r2SCAN run on a-InGaO (In:Ga = 1:2), In atom (with a share of the trapped electrons; neighbours O at 2.12, 2.21, 2.23, 2.34 and 2.41 Å; nearest metal In at 2.78 Å; 2.61 Å from the defect) at interstitial H (charge -1; as a hydroxyl; nearest metals Ga at 2.4 Å, Ga at 2.6 Å, In at 2.6 Å, Ga at 2.7 Å and In at 3.0 Å) (remark: a learned potential made the glass; metals trap two of the electrons, and in HSE06 such forms are almost never as stable as charge +1) finished: n_s(defect) − n_s(no defect) within the same atom's sphere = 0.07
r2SCAN run on a-InZnO (In:Zn = 1:2), In atom (with a share of the trapped electrons; neighbours O at 2.09, 2.19, 2.23 and 2.26 Å; nearest metal Zn at 2.94 Å; 1.9 Å from the defect) at an O vacancy (charge 0; the missing O was bonded to 1 In and 2 Zn; nearest metals Zn at 1.6 Å, Zn at 1.6 Å, In at 1.9 Å, Zn at 3.3 Å and Zn at 3.4 Å) (remark: a learned potential made the glass) finished: n_s(defect) − n_s(no defect) within the same atom's sphere = 0.06
r2SCAN run on InGaZnO4 (amorphous, low density, 5.53 g/cm³), In atom (with a share of the trapped electrons; neighbours O at 2.14, 2.21, 2.22 and 2.36 Å; H at 1.96 Å; nearest metal Zn at 2.80 Å; 1.93 Å from the defect) at an O vacancy with one H 2.2 Å away (charge -1; as H on metal; the missing O was bonded to 2 In and 1 Ga; the metals nearest to the vacant site are In at 1.4 Å, In at 1.9 Å, Ga at 2.9 Å, Zn at 3.0 Å and Ga at 3.1 Å) (remark: a learned potential made the glass; it may ionize in a larger cell; metals trap two of the electrons, and in HSE06 such forms are almost never as stable as charge +1) finished: n_s(defect) − n_s(no defect) within the same atom's sphere = 0.06